rev-vdW-DF2 run on a single Fe adatom on monolayer 1T-SnS2 (remark: the same calculation in r2SCAN+rVV10 missed its lab check on metal adatoms) finished: adatom binding energy relative to the free atom (negative = bound) = -4.153 eV
r2SCAN+rVV10 run on individual Zr atom on the (100) surface of Mo (remark: this method missed its lab check on metal adatoms; the slab's magnetism may be an artefact) finished: adatom binding energy relative to the free atom (negative = bound) = -6.459 eV
r2SCAN+rVV10 run on isolated W adatom on Cu(111) whose top layer contains Ag at a fraction of 1/4 (remark: this method missed its lab check on metal adatoms; the added element's arrangement is assumed) finished: adatom binding energy relative to the free atom (negative = bound) = -3.395 eV
RPBE run on single hafnium adatom on the (111) surface of TiN with a full monolayer of oxygen where the next nitrogen layer would be (remark: the same calculation in r2SCAN+rVV10 missed its lab check on metal adatoms; an idealized termination) finished: adatom binding energy relative to the free atom (negative = bound) = -5.748 eV
RPBE run on isolated Mn(ads) on biaxially strained Ti(0001) (ε = −1.5%, compressive) (remark: the same calculation in r2SCAN+rVV10 missed its lab check on metal adatoms; the adatom is metastable, as it's lower once it enters or rearranges the surface; functionals disagree on its spin) finished: adatom binding energy relative to the free atom (negative = bound) = -2.833 eV
r2SCAN+rVV10 run on one Mn adatom on strained Ag(111) (εxx = εyy = +1.5%) (remark: this method missed its lab check on metal adatoms) finished: adatom binding energy relative to the free atom (negative = bound) = -2.035 eV
RPBE run on individual C atom on the (100) surface of Rh (remark: not checked against measurements) finished: adatom binding energy relative to the free atom (negative = bound) = -7.715 eV
RPBE run on individual Ag atom on the (0001) surface of Os (remark: the same calculation in r2SCAN+rVV10 missed its lab check on metal adatoms) finished: adatom binding energy relative to the free atom (negative = bound) = -2.250 eV